Simulation summary

* BiInO4 (No. 65): DFT-PBEsol lowest zone-center optical phonon frequency (negative if imaginary) 56.33 cm^-1
* FH2MgRb (No. 123), +1.5% [110] uniaxial strain: DFT-PBEsol lowest zone-center optical phonon frequency (negative if imaginary) 148.6 cm^-1, direction-averaged optical dielectric constant 3.118, n∞ (orientational average) 1.766
* TaPt2 (Cmcm), -1.5% uniaxial strain along [100]: MACE-MPA-0 (machine-learned potential) lowest zone-center optical phonon frequency (negative if imaginary) 56.43 cm^-1
* AsBe2Na2P (No. 187): N12 lowest zone-center optical phonon frequency (negative if imaginary) 83.85 cm^-1, direction-averaged optical dielectric constant 7.824, n∞ (orientational average) 2.797
* A15 GaV3, under +3.6% shear between [110] and [001]: DFT-PBEsol lowest zone-center optical phonon frequency (negative if imaginary) 76.57 cm^-1
* In3Ga3As2Sb4 (P3m1), on the lattice of In3Al3As2Sb4: DFT (r2SCAN) lowest zone-center optical phonon frequency (negative if imaginary) 26.43 cm^-1
* CoPtF6 (R-3): SevenNet-l3i5 (machine-learned potential) lowest zone-center optical phonon frequency (negative if imaginary) 101.6 cm^-1
* AlCd3O6Sc (No. 160), constrained to the ScZn3AlO6 lattice: DFT (r2SCAN) lowest zone-center optical phonon frequency (negative if imaginary) -99.14 cm^-1, direction-averaged optical dielectric constant 4.234, n∞ (orientational average) 2.058
* AlSe (No. 12): r²SCAN+D3(BJ) lowest zone-center optical phonon frequency (negative if imaginary) 116.2 cm^-1
* K3MoNaO8W (No. 156), +0.5% [11-20] uniaxial strain: MACE-MPA-0 (machine-learned potential) (remark: doubtful: the cells may differ in a second way, such as a distortion that only some of them made, so their differences needn't come from the stated change) lowest zone-center optical phonon frequency (negative if imaginary) 25.69 cm^-1
* CdS2Sn (No. 123): SevenNet-0 (machine-learned potential) lowest zone-center optical phonon frequency (negative if imaginary) -62.22 cm^-1
* Br3ClCuRb2 (No. 38), constrained to the Rb2AgBr3Cl lattice: DFT-PBEsol lowest zone-center optical phonon frequency (negative if imaginary) 42.94 cm^-1
* NiSbSc2 (No. 38), constrained to the Sc2NiAs lattice: DFT (r2SCAN) lowest zone-center optical phonon frequency (negative if imaginary) 112.1 cm^-1
* SrLi2 (P6/mmm): DFT (r2SCAN) lowest zone-center optical phonon frequency (negative if imaginary) 127.5 cm^-1
* chalcopyrite CuGaS2, -0.75% isotropic strain within the (001) plane: PET-MAD-S 1.6 (machine-learned potential) lowest zone-center optical phonon frequency (negative if imaginary) 73.41 cm^-1
* alpha-AgGaO2, +2% [11-20] uniaxial strain: DFT (r2SCAN) lowest zone-center optical phonon frequency (negative if imaginary) 81.23 cm^-1
* Si4Sn (No. 119), constrained to the GeSi4 lattice: hybrid DFT (HSE06) lowest zone-center optical phonon frequency (negative if imaginary) 56.95 cm^-1
* BaF5Y (No. 123), under biaxial strain of -2.25% in the (001) plane, other dimensions fixed: DFT (r2SCAN) lowest zone-center optical phonon frequency (negative if imaginary) 102.2 cm^-1, direction-averaged optical dielectric constant 2.588, n∞ (orientational average) 1.609, birefringence (ne − no) -0.021
* AgAu2Zn (No. 65): PET-OMAD-S (machine-learned potential) lowest zone-center optical phonon frequency (negative if imaginary) 28.86 cm^-1
* AlNb2V3 (No. 166), under biaxial strain of +2.4% in the (11-20) plane, other dimensions fixed: DFT-PBEsol lowest zone-center optical phonon frequency (negative if imaginary) 130.2 cm^-1
* Pt4Pd3Si (I4/mmm), +3.38% shear strain between [110] and [001]: PET-OMat-S (machine-learned potential) lowest zone-center optical phonon frequency (negative if imaginary) 61.67 cm^-1
* MnV3 (No. 123): DFT (LDA) lowest zone-center optical phonon frequency (negative if imaginary) 184.6 cm^-1
* Al3PtRu2 (No. 65), under 4.5 GPa pressure: PET-OMAD-S (machine-learned potential) lowest zone-center optical phonon frequency (negative if imaginary) 118.9 cm^-1
* Al2Se4Zn (No. 121), +1% isotropic strain within the (110) plane: hybrid DFT (HSE06) lowest zone-center optical phonon frequency (negative if imaginary) 91.02 cm^-1